{"formula": "Ba2SrSn2Sb4", "sg": "C2/m", "case": "(010) surface, 8.0 Å film", "xc": "DFT-r2SCAN", "density of states within about 0.2 eV of the Fermi energy [states/eV per atom]": 0.244}
{"formula": "Ru2PuSi2(100) surface", "sg": "I4/mmm", "case": "4.1 Å slab", "xc": "DFT-PBEsol", "density of states within about 0.2 eV of the Fermi energy [states/eV per atom]": 2.190, "spin polarization ratio near the Fermi energy [%]": 64.47}